Computed values

crystal  space group  functional  result
triclinic Au2C3SeS2  P-1  GGA-PBEsol  ⟨d_NN⟩ for Se 1.932 Å
cubic NbRuCo4  F-43m  rVV10  density of states within about 0.4 eV of the Fermi energy 1.377 states/eV per atom; spin polarisation in the vicinity of the Fermi level -36.50 %; largest atomic spin magnetic moment 1.310 μB